Crystal  Symmetry  Case  Theory  Remark  Result
IrSr4O6  R-3c  lead on the iridium site (Pb_Ir), 1-in-4 replacement  PET-OMat-S (machine-learned potential)  -  substitutional energy 0.07 eV
ordered Cd0.5Zn0.5O  R3m  neutral zinc antisite on the cadmium site (Zn_Cd) (site 2 of 2), supercell size: 32 atoms, reference: pure elements  HSE06  doubtful: it includes the strain energy of another functional's geometry  formation energy E_f -1.14 eV
CrCuSrS3  P21/m  neutral strontium vacancy (V_Sr), 24-atom supercell  r²SCAN  doubtful: the moment doesn't fit the electron count, so bands are partly filled on this k-mesh  computed largest energy gap near the Fermi level 0.698 eV; computed HOMO-LUMO energy gap ΔEHL 0.000 eV
Fe5B2Si  Fmmm  lead on the iron site (Pb_Fe) (4-fold site), 1-in-20 replacement  r²SCAN  -  electronic density of states near the Fermi level (within about 0.4 eV) 0.571 states/eV per atom; degree of spin polarisation around EF -43.01 %; total magnetic moment per cell 39.86 μB; max. atomic spin moment ms 2.554 μB
AgCN4H4  P-1  neutral hydrogen vacancy (V_H) (site 4 of 4), supercell size: 40 atoms, reference: pure elements  rVV10  -  formation energy E_f 1.90 eV
AlY2LaC  P4/mmm  neutral carbon vacancy (V_C), supercell size: 40 atoms, reference: pure elements  PET-OMat-S (machine-learned potential)  -  formation energy E_f 0.93 eV
ordered ZnSe0.4Te0.6(100) surface  Imm2  4.2 Å thin film  HSE06  -  ionization energy 6.14 eV
TiNb2Mo5  I4/mmm  -  PET-MAD-S 1.6 (machine-learned potential)  -  K0 158 GPa